Formula; Symmetry; Case; Functional; Remark; Result
m-HfO2; -; (Sn(Hf) + S(O)) complex; r²SCAN; a level of S_O–Sn_Hf may be missing; "complex binding energy (S(O) (q = +4) + Sn(Hf) (q = 0) -> (S(O)-Sn(Hf)) (q = +4), positive if bound) 0.38 eV; complex binding energy (S(O) (q = +2) + Sn(Hf) (q = 0) -> (S(O)-Sn(Hf)) (q = +2), positive if bound) 0.25 eV; complex binding energy (S(O) (q = 0) + Sn(Hf) (q = 0) -> (S(O)-Sn(Hf)) (q = 0), positive if bound) 0.67 eV; complex binding energy (S(O) (q = 0) + Sn(Hf) (q = -2) -> (S(O)-Sn(Hf)) (q = -2), positive if bound) 0.63 eV"
sapphire (Al2O3); -; (Mg(Al) + Ca(Al)) complex; PBE0; -; "complex binding energy (Ca(Al) (q = 0) + Mg(Al) (q = 0) -> (Ca(Al)-Mg(Al)) (q = 0), positive if bound) 0.93 eV; complex binding energy (Ca(Al) (q = 0) + Mg(Al) (q = -1) -> (Ca(Al)-Mg(Al)) (q = -1), positive if bound) 0.33 eV; complex binding energy (Ca(Al) (q = -1) + Mg(Al) (q = -1) -> (Ca(Al)-Mg(Al)) (q = -2), positive if bound) -0.48 eV"
4H-SiC; P63mc; (V(C) + S(C)) complex; r²SCAN; S_C–v_C(+4) may not be converged; complex binding energy (S(C) (q = +2) + V(C) (q = +2) -> (S(C)-V(C)) (q = +4), positive if bound) -1.35 eV
monoclinic Ga2O3; -; (Si(Ga) + Si(Ga)) complex; PBE0; -; complex binding energy (Si(Ga) (q = +1) + Si(Ga) (q = +1) -> (Si(Ga)-Si(Ga)) (q = +2), positive if bound) -0.30 eV
alpha-quartz SiO2; P3221; Ga on Si's site next to P on Si's site; PBE0; -; "complex binding energy (Ga(Si) (q = 0) + P(Si) (q = +1) -> (Ga(Si)-P(Si)) (q = +1), positive if bound) 0.52 eV; complex binding energy (Ga(Si) (q = -1) + P(Si) (q = +1) -> (Ga(Si)-P(Si)) (q = 0), positive if bound) 1.43 eV"
monoclinic ZrO2; -; (V(Zr) + V(O)) complex; PBE0; "the host may rearrange around v_O–v_Zr(+1); the host may rearrange around v_Zr(-1); v_Zr can rearrange into a lower defect"; complex binding energy (V(O) (q = +2) + V(Zr) (q = -1) -> (V(O)-V(Zr)) (q = +1), positive if bound) 1.85 eV
HfZrO4; Pc; (La(Hf) + Ga(Hf)) complex, ordered alloy structure; HSE; "some electrons of Ga_Hf(-3) may be the host's own; the host may rearrange around Ga_Hf(-3)"; complex binding energy (n-type limit, EF = Ec, positive if bound) -0.45 eV
diamond-cubic Ge; Fd-3m; (O(i) + C(Ge)) complex; r²SCAN; -; complex binding energy (C(Ge) (q = 0) + O(i) (q = 0) -> (C(Ge)-O(i)) (q = 0), positive if bound) 0.51 eV
wurtzite AlN; P63mc; Zn on Al's site next to a vacancy of Al; HSE; "Zn_Al–v_Al(+1) can rearrange into a lower defect; Zn_Al–v_Al can rearrange into a lower defect; v_Al can rearrange into a lower defect"; complex binding energy (Zn(Al) (q = 0) + V(Al) (q = +1) -> (Zn(Al)-V(Al)) (q = +1), positive if bound) 0.17 eV
A-type La2O3; -; (H(i) + Ge(La)) complex; r²SCAN; the host may rearrange around Ge_La–H_i(0); complex binding energy (Ge(La) (q = +1) + H(i) (q = -1) -> (Ge(La)-H(i)) (q = 0), positive if bound) 0.98 eV
diamond cubic Si; Fd-3m; C on Si's site next to interstitial Cr; HSE; -; "complex binding energy (p-type limit, EF = Ev, positive if bound) -0.21 eV; complex binding energy (EF = Ev + Eg/2, positive if bound) -0.21 eV; complex binding energy (n-type limit, EF = Ec, positive if bound) 0.33 eV; complex binding energy (neutral defects, positive if bound) 0.32 eV"
cubic BN; -; (V(B) + O(N)) complex; HSE; -; "complex binding energy (p-type limit, EF = Ev, positive if bound) 1.03 eV; complex binding energy (EF = Ev + Eg/2, positive if bound) 3.54 eV; complex binding energy (neutral defects, positive if bound) 6.08 eV"